DFT results

compound & space group & system & theory & remark & result \\
\hline
orthorhombic W₃SiGe₅ & Fmm2 & (010) slab, film 7.1 angstroms in thickness & PBE & - & near-Fermi-level density of states (DOS, window half-width ≈ 0.2 eV) 0.661 states/eV per atom \\
tetragonal Mn₂PdNi & P4/mmm & - & vdW-DF-C09 & - & near-Fermi-level density of states (DOS, window half-width ≈ 0.2 eV) 0.608 states/eV per atom; mean magnitude of the group velocity on the Fermi surface 4.266 10⁵ m/s; DOS spin polarization near EF -47.32 %; highest spin magnetic moment among all atomic sites 3.611 Bohr magnetons \\
trigonal ordered PtSe₁.₅Te₀.₅ & P3m1 & nanosheet, 2-layer & r²SCAN & - & near-Fermi-level density of states (DOS, window half-width ≈ 0.2 eV) 0.217 states/eV per atom \\
TiMo2 & Fmmm & - & PBEsol & - & near-Fermi-level density of states (DOS, window half-width ≈ 0.2 eV) 1.061 states/eV per atom; mean magnitude of the group velocity on the Fermi surface 4.497 10⁵ m/s \\
orthorhombic FeNiB₂ & Pmn2₁ & - & PBE & doubtful & near-Fermi-level density of states (DOS, window half-width ≈ 0.2 eV) 0.367 states/eV per atom \\
orthorhombic ordered Hf₀.₅Ti₀.₅Si₂ & Amm2 & - & PBE & - & near-Fermi-level density of states (DOS, window half-width ≈ 0.2 eV) 0.238 states/eV per atom \\
orthorhombic Nb₂CN & Imm2 & (100) slab, film 9.0 angstroms in thickness & optB86b-vdW & - & near-Fermi-level density of states (DOS, window half-width ≈ 0.2 eV) 0.628 states/eV per atom \\
tetragonal SrCu₂Sb₂ & P4/nmm & - & PBEsol & - & near-Fermi-level density of states (DOS, window half-width ≈ 0.2 eV) 0.297 states/eV per atom \\